First-principles data

| Crystal | Space group | Case | Method | Surface energy σ [J/m2] |
|---|---|---|---|---|
| HfSe2I2(001) surface | C2/m, monoclinic | - | r2SCAN+rVV10 | 0.1 |
| NaWS3(120) surface | P-1, triclinic | - | r2SCAN+rVV10 | 0.3 |
| Ga2Te3(13-3) surface | Cc, monoclinic | - | r2SCAN+rVV10 | 0.5 |
| SrTi3O7(100) surface | Cm, monoclinic | - | DFT (r2SCAN) | 0.8 |
| TiCuSi(101) surface | Pnma, orthorhombic | - | DFT (r2SCAN) | 2.1 |
| HfNi3(118) surface | I4/mmm, tetragonal | no spin | DFT (r2SCAN) | 2.4 |
| TiMnCo | Imma | (010) surface | DFT (r2SCAN) | 2.3 |
| Eu3IrC4(001) surface | C2/m, monoclinic | - | r2SCAN+rVV10 | 1.0 |
| TlAgMgHgSe4(001) surface | I-4, tetragonal | - | DFT (r2SCAN) | 0.3 |
| GaTaTe2(0001) surface | P-6m2, hexagonal | - | DFT (r2SCAN) | 0.1 |
| Sr4In2N | I41/amd | (101) surface | DFT (r2SCAN) | 0.6 |
| Rb2HgCd2Te4(123) surface | I222, orthorhombic | - | r2SCAN+rVV10 | 0.3 |